Calculated properties

When VWCN (P3m1) (+0.8% [11-20] uniaxial strain) is calculated with r²SCAN, the volume is 9.6 A^3/atom.